First-principles data

[DFT (r2SCAN)] monoclinic BrH₂PrS₂ [No. 11]: crystallographic density Dx = 3.94 g/cm3, decomposition energy ΔEd (compound minus competing phases) = -21 meV/atom
[optB86b-vdW] rhombohedral BrCsNa₈ [No. 160]: magnetic moment = 0.00 Bohr magnetons per atom